Relaxed structures from a DFT study of interstitial H near the interface of SiO2 on relaxed Si0.25Ge0.75(001)

They can include metastable forms and reference structures, such as a clean host or a free molecule. Learned potentials proposed many of the starting structures, and made any amorphous part.

A periodic cell (Ge70H5O72Si66, charge -1), relaxed in r2SCAN:
213
Lattice="11.2212 0 0 0 11.2212 0 0.0683 0.5976 30.4881" pbc="T T T"
O 10.567 5.567 0.085
O 11.143 0.331 0.335
O 5.375 9.305 0.44
O 3.572 11.127 0.433
Ge 6.671 1.184 0.495
Ge 1.669 7.428 0.473
Si 4.796 4.828 0.704
Si 6.683 6.389 0.713
Si 0.977 1.494 0.812
Si 10.086 10.387 0.809
Si 9.634 4.499 0.882
Si 5.881 8.379 1.703
Si 2.762 0.377 1.816
Ge 5.665 2.945 1.922
Ge 2.905 5.82 1.861
Ge 0.095 8.654 1.946
Ge 8.344 0.194 2.019
Ge 11.049 3.043 2.1
Ge 8.309 5.755 2.313
Ge 4.17 1.608 3.321
Ge 1.454 4.414 3.324
Ge 4.297 7.271 3.273
Ge 7.043 9.826 3.309
Ge 1.577 10.029 3.307
Ge 9.858 7.279 3.409
Ge 9.707 1.601 3.51
Ge 7.008 4.199 3.582
Ge 0.031 0.139 4.741
Si 2.821 3.01 4.748
Si 2.909 8.625 4.736
Ge 5.583 11.311 4.68
Ge 0.025 5.791 4.768
Ge 5.562 5.751 4.785
Si 8.471 8.616 4.813
Si 8.43 2.943 4.981
Ge 1.43 1.6 6.127
Ge 1.467 7.227 6.117
Ge 7.056 7.174 6.136
Si 4.223 9.977 6.146
Ge 6.987 1.491 6.184
Si 4.167 4.367 6.166
Si 9.853 4.386 6.192
Si 9.847 9.982 6.164
Ge 2.837 0.158 7.538
Ge 5.577 2.962 7.549
Ge 5.623 8.598 7.533
Ge 0.017 2.986 7.562
Ge 2.811 5.774 7.558
Ge 8.452 5.767 7.571
Ge 0.019 8.596 7.555
Ge 8.45 11.345 7.575
Ge 4.193 1.577 9.009
Ge 9.826 1.578 8.983
Ge 7.041 4.336 8.976
Ge 1.427 4.361 8.999
Ge 4.215 7.198 8.969
Ge 9.822 7.196 9.002
Ge 1.442 9.976 8.995
Ge 7.039 9.954 8.998
Si 2.828 2.993 10.395
Si 8.451 2.966 10.375
Ge 11.203 5.736 10.402
Ge 5.605 5.758 10.37
Si 2.849 8.588 10.384
Si 8.422 8.587 10.389
Ge 5.624 11.377 10.408
Ge 11.227 11.378 10.404
Ge 1.442 7.159 11.748
Si 9.786 9.969 11.735
Ge 1.442 1.605 11.792
Ge 7.07 1.602 11.794
Si 9.803 4.32 11.773
Si 4.209 4.364 11.751
Ge 7.017 7.189 11.773
Si 4.223 9.959 11.762
Ge 8.406 5.717 13.138
Ge 11.167 8.551 13.071
Ge 5.62 3.038 13.163
Ge 11.213 2.991 13.216
Ge 2.828 5.715 13.181
Ge 5.597 8.597 13.205
Ge 8.45 11.349 13.192
Ge 2.891 11.394 13.15
Ge 1.375 9.955 14.414
Ge 9.817 7.102 14.531
Ge 4.35 1.558 14.596
Ge 9.814 1.576 14.648
Ge 4.136 7.189 14.617
Ge 7.018 9.993 14.645
Ge 1.447 4.335 14.687
Ge 6.983 4.447 14.674
Si 2.682 8.613 15.902
Si 8.494 8.554 15.907
Si 2.861 2.851 16.003
Si 8.454 3.056 15.982
Ge 0.059 11.321 15.971
Ge 0.06 5.853 16.07
Ge 5.557 5.913 16.125
Ge 5.855 0.324 16.151
Ge 3.824 10.387 16.965
Si 2.041 0.827 17.1
Si 10.332 9.444 17.112
Si 0.878 7.815 17.224
Si 4.262 4.26 17.33
Ge 9.965 4.277 17.404
Si 7.061 7.4 17.401
Si 7.625 1.929 17.836
H 10.965 3.217 17.899
O 8.516 0.541 18.085
O 7.775 6.305 18.356
H 3.925 9.995 18.443
O 3.326 5.069 18.47
O 6.488 8.543 18.456
Si 5.536 2.657 18.561
O 9.982 9.741 18.709
O 1.859 0.785 18.767
O 4.379 1.531 18.898
H 8.332 2.705 18.93
O 1.03 7.651 18.88
Si 8.89 5.479 19.18
Si 9.086 10.931 19.344
Si 2.959 1.555 19.673
Si 2.43 4.605 19.736
O 0.93 5.183 19.665
O 2.337 3.023 19.817
O 9.954 6.543 19.822
Si 6.668 9.146 19.948
O 5.855 3.289 20.039
Si 0.34 6.663 19.959
O 7.764 10.326 20.073
O 10.015 0.556 20.403
O 8.085 4.777 20.418
O 5.232 9.7 20.501
Si 6.635 4.323 20.975
O 7.144 7.987 20.998
O 3.042 5.098 21.142
O 5.634 5.591 21.093
O 3.223 0.989 21.152
O 3.889 7.549 21.252
O 0.699 7.129 21.468
Si 4.214 6.029 21.695
Si 4.41 9.004 21.72
Si 10.582 11.459 21.894
O 10.108 9.937 22.143
O 3.137 9.854 22.215
O 0.966 11.491 22.168
O 6.839 3.574 22.389
Si 2.574 11.372 22.354
Si 6.934 7.994 22.603
O 5.513 8.745 22.911
O 9.889 1.229 22.967
Si 0.507 6.891 23.047
O 6.955 6.496 23.192
O 4.21 5.883 23.31
O 11.062 5.458 23.385
O 8.119 8.759 23.352
Si 9.664 9.143 23.461
O 10.692 7.943 23.679
O 3.099 0.689 23.793
O 1.912 7.038 23.826
Si 6.571 3.089 23.894
O 5.183 2.286 24.062
Si 9.316 1.95 24.293
O 7.705 2.01 24.298
O 9.841 3.454 24.316
Si 3.203 6.341 24.489
Si 10.159 4.98 24.637
Si 7.211 5.937 24.687
O 6.601 4.435 24.822
O 9.726 10.057 24.756
Si 4.08 1.417 24.857
O 8.812 5.847 24.871
O 2.792 5.038 25.341
O 3.938 7.408 25.452
O 9.798 1.22 25.66
O 3.177 2.457 25.696
O 6.546 7.002 25.732
O 4.762 11.609 25.93
O 10.999 5.09 26.008
Si 10.243 10.922 25.971
O 0.637 10.825 26.102
Si 3.213 3.902 26.397
Si 5.202 7.612 26.442
O 5.238 9.184 26.859
O 4.657 4.217 27.049
Si 4.521 10.609 27.199
O 9.597 10.313 27.327
O 2.915 10.448 27.362
Si 1.437 11.051 27.496
O 2.192 3.874 27.626
Si 10.741 5.076 27.593
O 1.351 1.4 27.826
O 5.008 6.737 27.793
O 9.235 5.586 27.931
O 10.954 3.568 28.189
Si 5.239 5.181 28.202
O 6.802 4.775 28.316
O 0.582 6.115 28.256
Si 1.199 2.888 28.407
O 5.046 11.193 28.638
Si 10.305 9.769 28.676
O 0.645 10.24 28.655
O 10.339 8.171 28.857
Si 8.074 5.443 29.047
Si 0.177 7.094 29.489
O 4.519 4.968 29.635
H 7.421 2.327 29.733
O 7.54 6.844 29.716
O 9.496 10.414 29.911
O 1.597 2.859 29.964
O 8.665 4.484 30.234
Si 5.1 11.352 30.278
H 2.741 9.045 30.423

A periodic cell (Ge70H5O72Si66, charge -1), relaxed in r2SCAN:
213
Lattice="11.2212 0 0 0 11.2212 0 0.0683 0.5976 30.4881" pbc="T T T"
O 10.583 5.562 0.091
O 11.145 0.306 0.337
O 5.389 9.298 0.436
O 3.589 11.123 0.415
Ge 6.691 1.171 0.482
Ge 1.686 7.419 0.47
Si 4.812 4.818 0.695
Si 6.695 6.383 0.707
Si 0.982 1.476 0.784
Si 10.095 10.362 0.822
Si 9.643 4.49 0.874
Si 5.897 8.372 1.699
Si 2.778 0.374 1.796
Ge 5.687 2.935 1.911
Ge 2.925 5.813 1.856
Ge 8.357 0.186 2.019
Ge 0.118 8.639 1.952
Ge 11.068 3.033 2.081
Ge 8.324 5.749 2.306
Ge 4.189 1.6 3.308
Ge 1.471 4.404 3.313
Ge 4.317 7.265 3.268
Ge 7.06 9.819 3.309
Ge 1.602 10.026 3.299
Ge 9.878 7.267 3.408
Ge 9.73 1.596 3.5
Ge 7.029 4.191 3.574
Ge 0.057 0.137 4.731
Si 2.845 3.005 4.736
Si 2.934 8.623 4.731
Ge 5.603 11.308 4.677
Ge 5.587 5.747 4.775
Ge 0.049 5.782 4.765
Si 8.494 8.612 4.809
Si 8.457 2.941 4.973
Ge 1.456 1.596 6.119
Ge 1.492 7.223 6.111
Ge 7.081 7.168 6.13
Si 4.248 9.974 6.145
Ge 7.015 1.489 6.178
Si 4.193 4.363 6.154
Si 9.879 4.38 6.192
Si 9.875 9.98 6.155
Ge 2.865 0.16 7.536
Ge 5.607 2.965 7.541
Ge 2.842 5.771 7.549
Ge 0.048 8.598 7.548
Ge 5.653 8.594 7.528
Ge 0.05 2.984 7.558
Ge 8.478 5.767 7.568
Ge 8.485 11.346 7.568
Ge 4.223 1.584 9.003
Ge 9.864 1.576 8.982
Ge 7.07 4.336 8.976
Ge 1.461 4.361 8.994
Ge 4.244 7.195 8.963
Ge 9.852 7.199 8.995
Ge 1.473 9.976 8.992
Ge 7.074 9.952 8.986
Si 2.862 2.998 10.397
Si 8.494 2.972 10.371
Ge 11.238 5.742 10.39
Ge 5.63 5.757 10.37
Si 2.879 8.585 10.379
Si 8.456 8.592 10.386
Ge 0.047 11.381 10.41
Ge 5.66 11.379 10.387
Ge 1.471 7.159 11.746
Si 4.26 9.967 11.74
Si 9.827 9.967 11.737
Ge 1.482 1.612 11.805
Ge 7.104 1.601 11.772
Si 9.851 4.329 11.767
Si 4.231 4.374 11.763
Ge 7.052 7.187 11.763
Ge 5.674 3.044 13.142
Ge 8.45 5.721 13.125
Ge 11.204 8.548 13.081
Ge 2.941 11.39 13.149
Ge 0.053 3.026 13.23
Ge 2.836 5.722 13.201
Ge 5.613 8.59 13.18
Ge 8.504 11.377 13.179
Ge 1.415 9.961 14.416
Ge 9.854 7.091 14.542
Ge 4.337 1.64 14.582
Ge 9.858 1.611 14.638
Ge 7.012 4.465 14.65
Ge 4.157 7.207 14.616
Ge 7.112 9.934 14.585
Ge 1.52 4.316 14.756
Si 8.549 8.54 15.933
Si 2.686 8.607 15.934
Ge 0.126 11.368 15.942
Si 8.425 3.031 15.984
Ge 5.766 11.393 15.981
Si 3.04 2.975 16.122
Ge 0.055 5.815 16.106
Ge 5.58 5.925 16.091
Ge 3.767 10.425 17.019
Si 2.08 0.97 17.061
Si 10.349 9.535 17.103
Si 0.854 7.811 17.266
Si 7.161 1.605 17.351
Si 7.049 7.405 17.384
Ge 9.902 4.244 17.473
Si 4.357 4.667 17.758
H 10.908 3.196 17.977
O 8.354 0.941 18.318
O 2.766 4.753 18.377
O 7.694 6.272 18.36
O 6.497 8.566 18.44
H 3.973 10.101 18.498
Si 5.532 2.802 18.591
O 9.895 9.995 18.626
O 1.836 0.902 18.719
H 4.827 5.747 18.722
O 1.051 7.59 18.91
O 4.269 1.828 19.007
Si 8.861 5.55 19.203
Si 8.988 11.109 19.369
O 9.875 6.718 19.739
Si 2.855 1.62 19.751
Si 2.148 4.511 19.84
O 0.67 5.154 19.903
Si 6.657 9.149 19.941
O 6.347 3.061 19.99
Si 0.249 6.714 20.013
O 7.723 10.357 20.056
O 2.074 2.953 20.207
O 9.958 0.625 20.471
O 8.181 4.86 20.515
O 5.219 9.687 20.504
Si 6.782 4.212 21.015
O 7.137 7.982 20.988
O 3.217 0.826 21.101
O 2.976 5.158 21.058
O 5.604 5.309 21.113
O 4.037 7.478 21.251
O 0.59 7.266 21.496
Si 4.231 5.928 21.659
Si 4.438 8.963 21.735
Si 10.565 11.467 21.932
O 3.124 9.751 22.238
O 10.048 9.957 22.174
O 0.957 11.428 22.178
Si 2.568 11.28 22.346
O 7.002 3.481 22.435
Si 6.938 7.965 22.597
O 5.553 8.771 22.927
O 9.929 1.243 23.034
Si 0.491 6.961 23.073
O 6.885 6.455 23.161
O 4.184 5.78 23.277
O 11.007 5.535 23.365
O 8.161 8.635 23.368
Si 9.656 9.16 23.507
O 3.125 0.637 23.761
O 1.931 7.014 23.785
O 10.771 8.05 23.796
Si 6.622 3.036 23.93
O 5.238 2.212 24.025
O 9.889 3.47 24.343
O 7.759 2 24.429
Si 9.371 1.963 24.363
Si 3.206 6.297 24.453
Si 10.147 5.014 24.628
Si 7.174 5.911 24.66
Si 4.105 1.375 24.82
O 6.569 4.409 24.817
O 8.774 5.838 24.841
O 9.602 10.118 24.776
O 2.785 5.022 25.34
O 3.95 7.378 25.397
O 3.212 2.442 25.636
O 9.89 1.245 25.724
O 6.538 6.981 25.713
O 4.768 11.58 25.916
O 10.995 5.167 25.99
Si 10.232 10.912 25.993
O 0.622 10.719 26.091
Si 3.226 3.87 26.37
Si 5.19 7.587 26.413
O 5.225 9.154 26.842
O 4.66 4.183 27.045
Si 4.522 10.584 27.185
O 9.589 10.307 27.353
O 2.915 10.431 27.352
Si 1.428 11.008 27.473
O 2.195 3.82 27.588
Si 10.747 5.085 27.574
O 1.308 1.365 27.756
O 4.986 6.71 27.764
O 9.243 5.593 27.925
O 10.947 3.558 28.127
Si 5.239 5.162 28.187
O 6.808 4.775 28.302
O 0.602 6.089 28.267
Si 1.177 2.851 28.353
O 5.054 11.166 28.623
Si 10.311 9.749 28.688
O 0.65 10.224 28.661
O 10.355 8.149 28.849
Si 8.08 5.442 29.036
Si 0.195 7.079 29.489
O 4.53 4.957 29.628
H 7.448 2.316 29.725
O 7.547 6.842 29.708
O 1.572 2.812 29.912
O 9.502 10.374 29.932
O 8.674 4.483 30.221
Si 5.115 11.339 30.262
H 2.755 9.038 30.42

A periodic cell (Ge70H5O72Si66, charge -1), relaxed in r2SCAN:
213
Lattice="11.2212 0 0 0 11.2212 0 0.0683 0.5976 30.4881" pbc="T T T"
O 10.624 5.521 0.121
O 11.147 0.332 0.349
O 3.581 11.144 0.434
Ge 6.686 1.185 0.502
Ge 1.69 7.43 0.486
O 5.373 9.313 0.468
Si 4.805 4.826 0.715
Si 6.684 6.393 0.724
Si 0.975 1.5 0.826
Si 10.089 10.389 0.819
Si 9.64 4.487 0.898
Si 5.891 8.382 1.72
Si 2.773 0.39 1.819
Ge 5.686 2.949 1.93
Ge 2.922 5.823 1.874
Ge 0.112 8.659 1.95
Ge 8.355 0.199 2.034
Ge 11.051 3.038 2.126
Ge 8.323 5.767 2.315
Ge 4.189 1.615 3.327
Ge 1.468 4.417 3.33
Ge 4.315 7.272 3.287
Ge 7.06 9.831 3.321
Ge 1.595 10.036 3.31
Ge 9.878 7.286 3.414
Ge 9.72 1.597 3.532
Ge 7.031 4.206 3.587
Ge 5.604 0.1 4.687
Si 2.93 8.634 4.742
Ge 0.056 0.144 4.751
Si 2.845 3.02 4.753
Ge 0.048 5.8 4.772
Ge 5.589 5.758 4.793
Si 8.495 8.627 4.819
Si 8.452 2.954 4.992
Ge 1.457 1.61 6.131
Ge 1.49 7.236 6.122
Ge 7.084 7.185 6.141
Ge 7.012 1.502 6.192
Si 4.193 4.376 6.172
Si 9.882 4.396 6.197
Si 4.248 9.987 6.151
Si 9.873 9.99 6.171
Ge 2.869 0.173 7.541
Ge 5.653 8.611 7.536
Ge 0.052 3.002 7.566
Ge 5.607 2.976 7.554
Ge 2.84 5.787 7.562
Ge 8.486 5.784 7.57
Ge 0.048 8.609 7.56
Ge 8.483 11.36 7.58
Ge 4.227 1.59 9.012
Ge 9.864 1.595 8.986
Ge 1.463 4.372 9.006
Ge 7.075 4.358 8.971
Ge 4.243 7.215 8.971
Ge 9.859 7.206 9.006
Ge 1.476 9.991 8.992
Ge 7.072 9.966 8.998
Si 2.872 3.008 10.401
Si 8.495 2.999 10.367
Ge 0.028 5.757 10.408
Ge 5.636 5.774 10.364
Si 2.878 8.607 10.386
Si 8.456 8.598 10.386
Ge 0.053 11.396 10.404
Ge 5.661 11.391 10.408
Si 9.835 9.976 11.716
Ge 1.492 1.621 11.799
Ge 7.108 1.635 11.768
Si 9.849 4.346 11.775
Si 4.249 4.387 11.757
Ge 1.488 7.176 11.763
Ge 7.045 7.201 11.768
Si 4.256 9.976 11.762
Ge 8.441 5.74 13.131
Ge 11.202 8.564 13.077
Ge 8.521 11.402 13.133
Ge 0.058 3.026 13.211
Ge 5.688 3.081 13.157
Ge 2.887 5.742 13.202
Ge 5.602 8.589 13.2
Ge 2.931 11.399 13.168
Ge 1.419 9.949 14.431
Ge 9.834 7.125 14.532
Ge 7.099 10.001 14.525
Ge 4.364 1.644 14.583
Ge 9.872 1.604 14.605
Ge 1.49 4.382 14.704
Ge 7.051 4.463 14.685
Ge 4.197 7.182 14.689
Si 8.512 8.624 15.862
Ge 0.109 11.362 15.943
Si 8.508 3.035 15.96
Si 2.675 8.581 15.951
Ge 5.793 11.418 16
Si 2.917 2.92 16.053
Ge 11.244 5.828 16.076
Ge 5.673 5.917 16.193
Ge 3.794 10.39 17
Si 2.068 0.892 17.098
Si 10.321 9.532 17.093
Si 7.275 1.608 17.34
Si 0.798 7.808 17.256
Si 4.354 4.301 17.408
Si 7.131 7.516 17.416
Ge 10.014 4.186 17.453
H 11.118 3.129 17.704
O 8.463 0.912 18.27
H 7.479 4.523 18.388
O 8.127 6.728 18.376
O 6.406 8.621 18.425
O 3.433 5.122 18.537
H 3.983 10.051 18.474
Si 5.61 2.664 18.586
O 9.894 9.941 18.637
O 1.899 0.826 18.761
O 4.443 1.517 18.891
O 0.868 7.603 18.895
Si 8.647 5.337 19.112
Si 9.01 11.081 19.368
O 0.97 5.102 19.53
Si 3.031 1.544 19.678
Si 2.473 4.613 19.744
O 2.486 3.031 19.843
O 9.915 6.218 19.861
Si 0.242 6.499 19.929
Si 6.615 9.185 19.933
O 7.696 10.386 20.024
O 6.078 3.072 20.087
O 9.958 0.614 20.471
O 5.182 9.724 20.51
O 8.068 4.83 20.596
Si 6.647 4.243 21.034
O 7.092 8.021 20.978
O 3.241 0.936 21.148
O 5.536 5.424 21.061
O 2.941 5.144 21.189
O 3.942 7.526 21.272
O 0.677 6.976 21.424
Si 4.189 5.991 21.714
Si 4.395 9.002 21.74
Si 10.558 11.473 21.939
O 3.095 9.821 22.23
O 10.117 9.937 22.151
O 0.95 11.521 22.171
Si 2.556 11.353 22.356
O 6.799 3.528 22.468
Si 6.913 8.005 22.589
O 5.511 8.784 22.926
O 9.86 1.208 23.043
Si 0.48 6.783 23
O 6.9 6.499 23.169
O 4.209 5.85 23.329
O 8.121 8.743 23.328
O 11.03 5.362 23.386
Si 9.675 9.091 23.439
O 10.669 7.859 23.598
O 3.081 0.669 23.796
O 1.877 6.951 23.802
Si 6.535 3.073 23.971
O 5.144 2.279 24.134
Si 9.277 1.911 24.374
O 7.667 1.996 24.389
O 9.823 3.404 24.457
Si 3.177 6.299 24.489
Si 10.124 4.954 24.656
Si 7.171 5.939 24.666
O 8.774 5.829 24.838
O 9.779 9.953 24.77
Si 4.039 1.384 24.888
O 6.556 4.445 24.861
O 2.802 4.996 25.358
O 3.892 7.392 25.446
O 9.735 1.124 25.715
O 3.124 2.405 25.739
O 6.515 7.014 25.709
O 4.725 11.567 25.947
O 10.975 5.147 26.015
Si 10.23 10.839 25.993
O 0.625 10.8 26.145
Si 3.199 3.86 26.42
Si 5.163 7.589 26.43
O 5.19 9.15 26.886
O 4.645 4.143 27.086
Si 4.496 10.585 27.228
O 9.581 10.212 27.342
O 2.894 10.452 27.431
Si 1.41 11.044 27.542
O 2.17 3.865 27.642
Si 10.73 5.1 27.598
O 4.98 6.687 27.767
O 1.3 1.391 27.872
O 9.227 5.611 27.947
O 10.93 3.586 28.187
Si 5.231 5.145 28.206
O 6.801 4.764 28.328
O 0.582 6.125 28.267
Si 1.165 2.893 28.422
Si 10.284 9.736 28.714
O 0.62 10.219 28.694
O 5.058 11.176 28.652
O 10.321 8.147 28.95
Si 8.066 5.446 29.056
Si 0.194 7.077 29.524
H 7.442 2.326 29.744
O 4.525 4.96 29.651
O 7.528 6.846 29.724
O 9.476 10.423 29.928
O 1.567 2.883 29.98
O 8.666 4.494 30.245
Si 5.108 11.354 30.287
H 2.759 9.046 30.431

A periodic cell (Ge70H5O72Si66, charge +1), relaxed in r2SCAN:
213
Lattice="11.2212 0 0 0 11.2212 0 0.0683 0.5976 30.4881" pbc="T T T"
O 10.578 5.565 0.076
O 11.158 0.324 0.358
Ge 6.685 1.171 0.503
Ge 1.674 7.425 0.468
O 5.378 9.299 0.481
O 3.581 11.126 0.454
Si 4.804 4.819 0.715
Si 6.69 6.381 0.727
Si 0.989 1.496 0.817
Si 10.099 10.384 0.831
Si 9.647 4.5 0.879
Si 5.898 8.369 1.728
Si 2.774 0.383 1.831
Ge 5.685 2.937 1.929
Ge 2.915 5.821 1.865
Ge 8.358 0.193 2.036
Ge 0.116 8.649 1.957
Ge 11.064 3.047 2.106
Ge 8.328 5.753 2.32
Ge 4.194 1.606 3.336
Ge 1.474 4.411 3.331
Ge 4.311 7.263 3.287
Ge 7.069 9.821 3.328
Ge 1.598 10.025 3.318
Ge 9.881 7.274 3.419
Ge 9.729 1.603 3.518
Ge 7.033 4.193 3.587
Ge 0.056 0.14 4.747
Si 2.936 8.625 4.749
Ge 5.61 11.308 4.694
Si 2.849 3.011 4.758
Ge 5.587 5.747 4.789
Ge 0.05 5.787 4.778
Si 8.501 8.614 4.828
Si 8.459 2.945 4.992
Ge 1.46 1.597 6.135
Ge 1.496 7.223 6.126
Ge 7.083 7.168 6.143
Ge 7.022 1.488 6.194
Si 4.198 4.365 6.177
Si 9.884 4.383 6.207
Si 4.255 9.974 6.163
Si 9.88 9.982 6.175
Ge 2.872 0.161 7.549
Ge 5.661 8.594 7.546
Ge 0.054 2.985 7.574
Ge 5.617 2.964 7.553
Ge 2.843 5.774 7.569
Ge 8.482 5.768 7.58
Ge 0.055 8.596 7.562
Ge 8.49 11.345 7.587
Ge 4.235 1.584 9.011
Ge 9.872 1.572 9
Ge 7.08 4.333 8.991
Ge 1.462 4.361 9.014
Ge 4.251 7.195 8.98
Ge 9.856 7.197 9.006
Ge 7.084 9.95 9.008
Ge 1.482 9.972 9.002
Si 2.877 2.996 10.403
Si 8.502 2.968 10.39
Ge 11.231 5.739 10.411
Ge 5.641 5.754 10.382
Si 2.887 8.586 10.395
Si 8.471 8.587 10.405
Ge 0.056 11.37 10.422
Ge 5.669 11.384 10.402
Ge 1.507 1.6 11.801
Ge 7.122 1.595 11.797
Si 9.846 4.322 11.798
Si 4.246 4.367 11.772
Ge 1.468 7.16 11.756
Ge 7.066 7.178 11.777
Si 4.271 9.971 11.752
Si 9.845 9.958 11.758
Ge 11.221 8.546 13.114
Ge 0.063 2.988 13.219
Ge 5.688 3.049 13.164
Ge 2.851 5.72 13.192
Ge 8.44 5.712 13.17
Ge 5.64 8.603 13.176
Ge 2.946 11.378 13.167
Ge 8.525 11.367 13.198
Ge 1.433 9.964 14.453
Ge 4.41 1.582 14.591
Ge 9.866 7.076 14.56
Ge 4.149 7.239 14.579
Ge 7.125 9.934 14.604
Ge 9.9 1.586 14.654
Ge 1.487 4.337 14.725
Ge 7.005 4.438 14.716
Si 8.545 8.518 15.941
Si 2.715 8.603 15.944
Si 2.902 2.802 16.041
Si 8.496 3.024 16.007
Ge 0.124 11.326 16.013
Ge 0.06 5.8 16.135
Ge 5.556 6.002 16.098
Ge 5.816 11.378 16.064
Si 10.38 9.434 17.127
Ge 3.833 10.361 17.085
Si 2.094 0.832 17.194
Si 4.055 4.481 17.244
Si 7.512 1.38 17.34
Si 0.888 7.793 17.26
Si 7.063 7.406 17.424
Ge 9.95 4.216 17.508
O 8.784 0.584 18.002
H 10.949 3.172 18.028
H 5.39 3.868 18.026
O 7.689 6.232 18.352
O 3.182 4.963 18.545
O 6.494 8.544 18.47
H 4.022 10.03 18.562
O 6.831 1.98 18.711
O 10.041 9.701 18.734
O 1.969 0.825 18.857
O 0.984 7.704 18.922
Si 8.836 5.483 19.207
O 4.273 2.089 19.286
Si 5.658 2.89 19.27
Si 9.169 10.93 19.323
O 0.774 5.275 19.697
Si 2.224 4.626 19.833
O 9.837 6.621 19.817
Si 2.81 1.719 19.897
Si 6.699 9.181 19.95
O 7.769 10.392 19.945
O 1.958 3.067 20.026
Si 0.222 6.768 20.003
O 10.059 0.541 20.41
O 8.027 4.712 20.408
O 5.272 9.739 20.513
Si 6.548 4.275 20.923
O 5.511 5.509 20.995
O 7.198 8.04 21.002
O 2.929 5.156 21.169
O 3.912 7.57 21.198
O 3.133 1.085 21.322
O 0.576 7.232 21.501
Si 4.152 6.052 21.687
Si 4.433 9.015 21.714
Si 10.548 11.425 21.934
O 3.159 9.861 22.192
O 9.965 9.939 22.167
O 0.926 11.366 22.226
O 6.649 3.422 22.275
Si 2.527 11.33 22.456
Si 6.94 7.965 22.607
O 5.522 8.725 22.9
O 9.9 1.254 22.967
O 6.917 6.43 23.1
Si 0.449 6.944 23.088
O 4.199 5.912 23.291
O 10.954 5.528 23.372
O 8.109 8.65 23.44
Si 9.618 9.161 23.533
Si 6.497 3.009 23.841
O 1.893 6.999 23.79
O 10.733 8.045 23.783
O 3.034 0.587 23.91
O 5.128 2.19 24.037
O 7.678 1.981 24.217
Si 9.291 1.965 24.286
O 9.78 3.48 24.275
Si 3.173 6.319 24.488
Si 10.09 5 24.636
Si 7.136 5.897 24.625
O 6.538 4.385 24.706
O 9.624 10.138 24.777
Si 4.052 1.36 24.914
O 8.728 5.84 24.869
O 2.794 4.987 25.302
O 3.862 7.394 25.468
O 6.446 6.958 25.644
O 9.763 1.274 25.674
O 3.175 2.431 25.728
O 10.952 5.103 25.99
Si 10.195 10.97 26.001
O 4.784 11.59 25.973
O 0.589 10.847 26.103
Si 3.211 3.887 26.405
Si 5.151 7.587 26.432
O 5.205 9.153 26.855
O 4.657 4.212 27.045
Si 4.503 10.579 27.226
O 2.89 10.453 27.345
O 9.565 10.351 27.357
Si 1.414 11.062 27.49
O 2.185 3.887 27.627
Si 10.726 5.088 27.586
O 1.338 1.411 27.82
O 5.007 6.718 27.788
O 9.224 5.595 27.934
O 10.949 3.581 28.179
Si 5.24 5.166 28.21
O 0.571 6.131 28.232
O 6.803 4.763 28.321
Si 1.189 2.898 28.406
Si 10.29 9.782 28.69
O 0.63 10.252 28.654
O 5.029 11.145 28.666
O 10.331 8.181 28.858
Si 8.071 5.437 29.055
Si 0.173 7.101 29.477
O 4.525 4.96 29.646
H 7.442 2.317 29.747
O 7.534 6.836 29.727
O 9.496 10.411 29.942
O 1.589 2.861 29.963
O 8.67 4.482 30.241
Si 5.104 11.336 30.3
H 2.751 9.045 30.434
